## CH3CH(CH2)CH3* → CH3C(CH2)CH3* + H* on θ-CuAl2(101) (Al/Cu-terminated)
harmonic transition-state theory on r2SCAN+rVV10//rev-vdW-DF2 results
remark: the same calculation in rev-vdW-DF2 missed its lab check on barriers
log10 of the forward rate coefficient in s⁻¹ at 200 °C: 2.2
log10 of the forward rate coefficient in s⁻¹ at 300 °C: 4.0
log10 of the forward rate coefficient in s⁻¹ at 400 °C: 5.3
300 °C reverse rate constant per site at unit coverages, log10(k/s⁻¹): 6.5

## ALD surface step MoO2F2* + Al* → MoO2F* + AlF* on Mo(110) with 14.3 nm⁻² of preadsorbed Al, 1.12 nm² cell
harmonic transition-state theory on RPBE//rev-vdW-DF2 results
remark: an adsorbed state may be short-lived; it may split as it lands; the path may rise further; only an estimate, as no saddle converged; may be too fast, as any rise to the separated fragments isn't counted; further bonds break past the saddle
log10 of the forward rate constant in site⁻¹ s⁻¹ at 200 °C and unit coverages: 8.6
log10 of the forward rate constant in site⁻¹ s⁻¹ at 300 °C and unit coverages: 9.5
log10 of the forward rate constant in site⁻¹ s⁻¹ at 400 °C and unit coverages: 10.1

## the reaction Ti(CH3)Cl3* → Ti(CH3)Cl2* + Cl* on Al-terminated γ-TiAl(110) precovered with 6.6 C2H5 per nm², 1.37 nm² cell
harmonic transition-state theory on optB88-vdW//rev-vdW-DF2 results
remark: the same calculation in rev-vdW-DF2 missed its lab check on clean surfaces' barriers; the surface itself rearranges; an adsorbed state may be short-lived; the barrier may be far too high, as the path may not begin at the reactant's lowest pose; the layer rearranges into a higher form than its reference, and a lower one may exist; may include a further rebuilding of the surface; the barrier may be far too high, as the top wasn't joined to the reactant; no saddle, as the path falls straight to the products; may be too fast, as any rise to the separated fragments isn't counted
log10 of the forward rate coefficient in s⁻¹ at 200 °C: -10.7
log10 of the forward rate coefficient in s⁻¹ at 300 °C: -7.3
log10 of the forward rate coefficient in s⁻¹ at 400 °C: -4.8

## reaction Sc(Me-amd)3* → Sc(CH3NC(CH3)NCH2)(Me-amd)2* + H* on Al/Sc-terminated Al3Sc(111) precovered with 6.9 CH3 per nm², 2.03 nm² cell, Me-amd: N,N'-dimethylacetamidinate
harmonic transition-state theory on optB88-vdW//rev-vdW-DF2 results
remark: the same calculation in rev-vdW-DF2 missed its lab check on clean surfaces' barriers; may be too fast, as any rise to the separated fragments isn't counted
log10 of the forward rate coefficient in s⁻¹ at 200 °C: -1.4
log10 of the forward rate coefficient in s⁻¹ at 300 °C: 1.1
log10 of the forward rate coefficient in s⁻¹ at 400 °C: 2.9
base-10 logarithm of the reaction probability per incident gas molecule at 300 °C, if not blocked by the layer: -8.3

## reaction Al(CH3)2Cl* → Al(CH3)2* + Cl* on Al-terminated RuAl(100) precovered with 6.5 CH3 per nm², 1.07 nm² cell
harmonic transition-state theory on optB88-vdW//rev-vdW-DF2 results
remark: the same calculation in rev-vdW-DF2 missed its lab check on clean surfaces' barriers; an adsorbed state may be short-lived; the saddle has no imaginary mode on a rigid slab; the layer rearranges into a higher form than its reference, and a lower one may exist; may be too fast, as any rise to the separated fragments isn't counted
log10 of the forward rate coefficient in s⁻¹ at 200 °C: -3.7
log10 of the forward rate coefficient in s⁻¹ at 300 °C: -1.5
log10 of the forward rate coefficient in s⁻¹ at 400 °C: 0.1

## reaction SiH2Cl2* → SiHCl2* + H* on Si-terminated IrSi(011) (axes b < a < c) precovered with 2.5 CH2CHCH2 per nm², 1.57 nm² cell
harmonic transition-state theory on optB88-vdW//rev-vdW-DF2 results
remark: the same calculation in rev-vdW-DF2 missed its lab check on clean surfaces' barriers
log10 of the forward rate coefficient in s⁻¹ at 200 °C: 4.0
log10 of the forward rate coefficient in s⁻¹ at 300 °C: 5.3
log10 of the forward rate coefficient in s⁻¹ at 400 °C: 6.3
300 °C reverse rate constant per site at unit coverages, log10(k/s⁻¹): -3.9
base-10 logarithm of the reaction probability per incident gas molecule at 300 °C, if not blocked by the layer: -6.5

## conversion of surface-bound cyclo[C(CH2O)CHCHCHCH] to cyclo[C(CHO)CHCHCHCH] by O adatoms, with OH* as co-product, on Rh(100)
harmonic transition-state theory on optB88-vdW//rev-vdW-DF2 results
remark: the same calculation in rev-vdW-DF2 missed its lab check on barriers
log10 of the forward rate constant in site⁻¹ s⁻¹ at 200 °C and unit coverages: 1.0
log10 of the forward rate constant in site⁻¹ s⁻¹ at 300 °C and unit coverages: 3.1
log10 of the forward rate constant in site⁻¹ s⁻¹ at 400 °C and unit coverages: 4.6
300 °C reverse rate constant per site at unit coverages, log10(k/s⁻¹): 0.6

## surface step MoO(OH)Br2* + H* ⟶ MoOBr2* + H2O* on Mo5Si3(110) terminated by Si
harmonic transition-state theory on RPBE//rev-vdW-DF2 results
remark: only an estimate, as no saddle converged
log10 of the forward rate constant in site⁻¹ s⁻¹ at 200 °C and unit coverages: -4.2
log10 of the forward rate constant in site⁻¹ s⁻¹ at 300 °C and unit coverages: -1.0
log10 of the forward rate constant in site⁻¹ s⁻¹ at 400 °C and unit coverages: 1.3
300 °C reverse rate constant per site at unit coverages, log10(k/s⁻¹): 6.8

## bond-breaking step that turns adsorbed SiClF3 into adsorbed SiClF2 plus fluorine adatom on Co/Si-terminated CoSi2(110)
harmonic transition-state theory on RPBE//rev-vdW-DF2 results
remark: DFT didn't follow the whole path; the reactant is unbound in this method, so this means little
log10 of the forward rate coefficient in s⁻¹ at 200 °C: -1.7
log10 of the forward rate coefficient in s⁻¹ at 300 °C: 0.6
log10 of the forward rate coefficient in s⁻¹ at 400 °C: 2.2

## decomposition of surface-bound BHF2 to surface-bound BF2 and hydrogen adatom on Pt(111)
harmonic transition-state theory on optB88-vdW//rev-vdW-DF2 results
remark: the same calculation in rev-vdW-DF2 missed its lab check on barriers; no saddle was found on the path
log10 of the forward rate coefficient in s⁻¹ at 200 °C: 13.0
log10 of the forward rate coefficient in s⁻¹ at 300 °C: 13.1
log10 of the forward rate coefficient in s⁻¹ at 400 °C: 13.1
300 °C reverse rate constant per site at unit coverages, log10(k/s⁻¹): 3.9
log10 of the reaction probability per gas-surface collision at 300 °C: -0.5

## the reaction IrCp(CO)2* + O* → IrCp(CO)* + CO2* on Ir(111) precovered with 7.4 O per nm², 1.61 nm² cell
harmonic transition-state theory on r2SCAN+rVV10//rev-vdW-DF2 results
remark: the same calculation in rev-vdW-DF2 missed its lab check on clean surfaces' barriers; the barrier may be far too high, as the path may not begin at the reactant's lowest pose; may be too fast, as any rise to the separated fragments isn't counted
log10 of the forward rate constant in site⁻¹ s⁻¹ at 200 °C and unit coverages: 0.0
log10 of the forward rate constant in site⁻¹ s⁻¹ at 300 °C and unit coverages: 2.3
log10 of the forward rate constant in site⁻¹ s⁻¹ at 400 °C and unit coverages: 3.9

## reaction Ti(CH3)2Cp2* → Ti(CH2)(CH3)Cp2* + H* on Si-terminated C54-TiSi2(111) precovered with 13.2 H per nm², 1.82 nm² cell
harmonic transition-state theory on rev-vdW-DF2 results
remark: this method missed its lab check on clean surfaces' barriers; the surface itself rearranges; the layer rearranges into a lower form than its reference; the layer has a lower arrangement that the search missed; the barrier may be too high, as the path starts above the reactants' lowest state; counts from the reactant's rearranged layer; the top may be too high, as its layer is in a higher form than the reactant's; the search may have missed a lower arrangement of the layer; may include a further rebuilding of the surface; only an estimate, as no saddle converged; may be too fast, as any rise to the separated fragments isn't counted
log10 of the forward rate coefficient in s⁻¹ at 200 °C: -8.4
log10 of the forward rate coefficient in s⁻¹ at 300 °C: -4.8
log10 of the forward rate coefficient in s⁻¹ at 400 °C: -2.2

## reaction cyclo[CH(SiCl2)CHCHCHCH]* → (Cp)* + SiCl2* on Si/Ti-terminated Ti5Si3(0001)
harmonic transition-state theory on optB88-vdW//rev-vdW-DF2 results
remark: the same calculation in rev-vdW-DF2 missed its lab check on barriers; the program warned about an electronic state; the saddle has no imaginary mode on a rigid slab; the barrier may be too low, as DFT didn't follow the whole path
log10 of the forward rate coefficient in s⁻¹ at 200 °C: 11.4
log10 of the forward rate coefficient in s⁻¹ at 300 °C: 11.7
log10 of the forward rate coefficient in s⁻¹ at 400 °C: 11.9
300 °C reverse rate constant per site at unit coverages, log10(k/s⁻¹): 0.6

## ZrCpCl3* + AlH3* → ZrCpCl2* + AlH3Cl* on Al-terminated D0_23-ZrAl3(110)
harmonic transition-state theory on RPBE//rev-vdW-DF2 results
remark: the saddle is mainly another motion than the bond's breaking; further bonds break past the saddle
log10 of the forward rate constant in site⁻¹ s⁻¹ at 200 °C and unit coverages: 6.4
log10 of the forward rate constant in site⁻¹ s⁻¹ at 300 °C and unit coverages: 7.5
log10 of the forward rate constant in site⁻¹ s⁻¹ at 400 °C and unit coverages: 8.3
300 °C reverse rate constant per site at unit coverages, log10(k/s⁻¹): 5.0

## the reaction RuCp2* + O* → Ru(Cp)* + cyclo[CH(O)CHCHCHCH]* on Ru(10-15) precovered with 8.9 O per nm², 1.69 nm² cell
harmonic transition-state theory on r2SCAN+rVV10//rev-vdW-DF2 results
remark: the same calculation in rev-vdW-DF2 missed its lab check on clean surfaces' barriers; the layer rearranges into a higher form than its reference, and a lower one may exist; an adsorbate's ring lies on the surface, and has nearly left its metal; the layer rearranges into a lower form than its reference; the layer has a lower arrangement that the search missed; the barrier may be far too high, as the path may not begin at the reactant's lowest pose; the search may have missed a lower arrangement of the layer; the barrier may be too low, as DFT didn't follow the whole path; a lower path may have been missed; only an estimate, as no saddle converged; may be too fast, as any rise to the separated fragments isn't counted
log10 of the forward rate constant in site⁻¹ s⁻¹ at 200 °C and unit coverages: -16.0
log10 of the forward rate constant in site⁻¹ s⁻¹ at 300 °C and unit coverages: -10.8
log10 of the forward rate constant in site⁻¹ s⁻¹ at 400 °C and unit coverages: -7.2

## splitting of chemisorbed CHNH2 into adsorbed CNH2 and a hydrogen adatom on Al-terminated Ni2Al3(10-11)
harmonic transition-state theory on RPBE//rev-vdW-DF2 results
log10 of the forward rate coefficient in s⁻¹ at 200 °C: -2.1
log10 of the forward rate coefficient in s⁻¹ at 300 °C: 0.6
log10 of the forward rate coefficient in s⁻¹ at 400 °C: 2.5
300 °C reverse rate constant per site at unit coverages, log10(k/s⁻¹): 0.6

## Ta(NH3)I5* → TaI5* + NH3* on TaN(10-11) (ε phase, N-term.)
harmonic transition-state theory on RPBE//rev-vdW-DF2 results
remark: the path may rise further; only an estimate, as no saddle converged; a reactant or product has no intact minimum; further bonds break past the saddle
log10 of the forward rate coefficient in s⁻¹ at 200 °C: 13.0
log10 of the forward rate coefficient in s⁻¹ at 300 °C: 13.0
log10 of the forward rate coefficient in s⁻¹ at 400 °C: 13.0

## the reaction Rh(CH2CHCH2)(CO)2* → Rh(CO)2* + CH2CHCH2* on Si-terminated MnP-type RhSi(011) (axes b < a < c) precovered with 7.6 Cl per nm², 1.58 nm² cell
harmonic transition-state theory on rev-vdW-DF2 results
remark: this method missed its lab check on clean surfaces' barriers; the layer rearranges into a higher form than its reference, and a lower one may exist; the barrier may be too high, as the path starts above the reactants' lowest state; may be too fast, as any rise to the separated fragments isn't counted
log10 of the forward rate coefficient in s⁻¹ at 200 °C: 7.0
log10 of the forward rate coefficient in s⁻¹ at 300 °C: 8.3
log10 of the forward rate coefficient in s⁻¹ at 400 °C: 9.1

## adsorbed MoI4 reacting with adsorbed Si to give adsorbed MoI3 plus adsorbed SiI on the Si-terminated (110) surface of Mo3Si precovered with 17.7 Si per nm², 1.35 nm² cell
harmonic transition-state theory on r2SCAN+rVV10//rev-vdW-DF2 results
remark: the same calculation in rev-vdW-DF2 missed its lab check on clean surfaces' barriers; the surface itself rearranges; the search may have missed a lower arrangement of the layer; the path may rise further; only an estimate, as no saddle converged
log10 of the forward rate constant in site⁻¹ s⁻¹ at 200 °C and unit coverages: 5.3
log10 of the forward rate constant in site⁻¹ s⁻¹ at 300 °C and unit coverages: 6.6
log10 of the forward rate constant in site⁻¹ s⁻¹ at 400 °C and unit coverages: 7.5
300 °C reverse rate constant per site at unit coverages, log10(k/s⁻¹): -7.4

## Langmuir–Hinshelwood step Si3H8* + F* → SiH3SiH2SiH2* + HF* on Si-terminated ZrSi2(021) (axes c < a < b)
harmonic transition-state theory on optB88-vdW//rev-vdW-DF2 results
remark: the same calculation in rev-vdW-DF2 missed its lab check on barriers; an adsorbed state has a lower form, perhaps behind a barrier; a pose with a barely broken bond is lower; the path may rise further; a lower path, on which other bonds change too, may exist; only an estimate, as no saddle converged
log10 of the forward rate constant in site⁻¹ s⁻¹ at 200 °C and unit coverages: 3.8
log10 of the forward rate constant in site⁻¹ s⁻¹ at 300 °C and unit coverages: 5.4
log10 of the forward rate constant in site⁻¹ s⁻¹ at 400 °C and unit coverages: 6.6

## decomposition of surface-bound CH2CNHCH2 to surface-bound CH2CNHCH and hydrogen adatom on Ni(111)
harmonic transition-state theory on optB88-vdW//rev-vdW-DF2 results
remark: the same calculation in rev-vdW-DF2 missed its lab check on barriers
log10 of the forward rate coefficient in s⁻¹ at 200 °C: 8.2
log10 of the forward rate coefficient in s⁻¹ at 300 °C: 9.1
log10 of the forward rate coefficient in s⁻¹ at 400 °C: 9.8
300 °C reverse rate constant per site at unit coverages, log10(k/s⁻¹): 7.8

## Hf(NH2)Br3*-to-Hf(HBr)(NH)Br2* step over the Hf/N-terminated HfN(100) facet
harmonic transition-state theory on r2SCAN+rVV10//rev-vdW-DF2 results
remark: the same calculation in rev-vdW-DF2 missed its lab check on barriers
log10 of the forward rate coefficient in s⁻¹ at 200 °C: -18.8
log10 of the forward rate coefficient in s⁻¹ at 300 °C: -12.9
log10 of the forward rate coefficient in s⁻¹ at 400 °C: -8.8
log10 kr (s⁻¹) for the reverse reaction at 300 °C: 11.0